DFT results

ordered Hf<sub>0.5</sub>Zr<sub>0.5</sub>O<sub>2</sub> in Pc, #7, Co at the Hf position, polar orthorhombic phase, Hf and Zr in alternate (001) planes, charge +1, spin 1, about C1 symmetry, nucleus: O with 2 Hf at 2.01 to 2.23 Å and 1 Zr at 2.16 Å, 4.01 Å from the atom with the most spin by HSE (remark: a lower, rearranged state exists; the ground state is unsure) -> principal component of A(¹⁷O) with the smallest absolute value -0.39 MHz, ¹⁷O principal hyperfine coupling constant (middle by magnitude) -0.46 MHz, ¹⁷O A-tensor eigenvalue of largest magnitude -11.3 MHz, core-polarization contribution to the ¹⁷O isotropic hyperfine coupling constant 2.90 MHz